Q: What does r2SCAN+rVV10, under hydrostatic pressure give for LiCuO (space group I4/mmm)?
A: The bulk modulus B under hydrostatic conditions is 81 GPa.

Q: What does GW (G0W0 from r2SCAN) give for MgTeO3 (space group R-3) (start: r²SCAN)?
A: The theoretical bandgap energy is 5.72 eV.

Q: What does r2SCAN+U give for K8Ni2Mo3O16 (space group P-1) (remark: the magnetic order is undecided)?
A: The largest atom-resolved magnetic moment is 0.88 μ_B, the magnetic polarization J is 0.00 T and the energy of the lowest non-ferromagnetic order relative to the ferromagnetic state is 0.0 meV per magnetic atom.

Q: What does DFT-r2SCAN give for ZrTiCo2 (space group Fm-3m) (no spin)?
A: The ρ is 7.43 g/cm³, the cohesive energy of the solid is 5.10 eV/atom and the electronic density of states at the Fermi level N(E_F) is 1.30 per eV per atom.

Q: What does r2SCAN+U+rVV10 give for K3Ni4Cr2F18 (space group C2) (remark: the magnetic order is undecided)?
A: The net spin moment is 0.33 μB/atom.

Task: estimate the DFT-PBE result for KPt2 (space group Fd-3m).
Answer: enthalpy of formation -0.19 eV/atom

Q: What does DFT-HSE06 give for NaMg2AlS4 (space group Cm)?
A: The theoretical lowest direct bandgap is 3.52 eV.

Task: estimate the DFT-HSE06 result for Cs3Mg2F7 (space group I4/mmm).
Answer: theoretical bandgap energy 8.42 eV

Q: What does DFT-r2SCAN give for K2Cu2HfSe4 (space group C2/m)?
A: The V/N is 23.2 Å³ per atom.

Task: estimate the r2SCAN+U result for V3O5 (space group P-1).
Answer: ρ 4.69 g/cm³ and signed distance to the hull of all other phases (positive above) -22 meV atom⁻¹
When V3O5 (Magnéli phase, P2/c) is measured, the density is 4.76 g/cm³.

Q: What does DFT-r2SCAN give for RbNaTa2O6 (space group R3m)?
A: The ρ is 7.37 g/cm³ and the cohesive energy of the solid is 6.32 eV/atom.

Task: estimate the DFT-PBE result for LiSrGaP2 (space group P2_1/c).
Answer: net spin moment 0.00 μB/atom

Task: estimate the DFT-r2SCAN result for NiCoSe2 (space group P-3m1) (no spin).
Answer: shear elastic modulus 36 GPa and elastic modulus 100 GPa

Q: What does DFT-PBE give for Si7C (space group I-42m)?
A: The incompressibility is 108 GPa.

Task: estimate the r2SCAN+rVV10 result for Ba2NiC2Te (space group P2/c).
Answer: shear elastic modulus 17 GPa and elastic modulus 46 GPa

Q: What does DFT-PBE give for BiAsTe (space group P2_1/m)?
A: The enthalpy of formation is -0.02 eV/atom.